DFT results

O vacancy plus added NH near the interface between amorphous La$_{2}$O$_{3}$ and the amorphous SiO$_{2}$ beneath it, 0.5 angstroms inside the La$_{2}$O$_{3}$ (amorphous) from interface 1
functional: DFT-r2SCAN
remark: one site in one model; shallow levels aren't counted; the passivant doesn't stay bonded at the defect; includes a wider rearrangement of the stack; its depth differs with its charge
thermodynamically stable charge state with E$_{F}$ at the valence band maximum of amorphous La$_{2}$O$_{3}$: 5 e
charge state of lowest formation energy at the conduction band minimum of amorphous La$_{2}$O$_{3}$: -2 e